Computed values

cubic CdTe, Te self-interstitial, charge +2, atom: Cd with 4 Te at 2.74 to 3.20 Å, 3.2 Å from the defect by HSE06 ΔSCF on r2SCAN geometries (remark: such values missed their lab check, which had only other elements; metastable, as the same atoms form a lower defect) => Cd 3d binding energy shift with respect to the pristine bulk 0.99 eV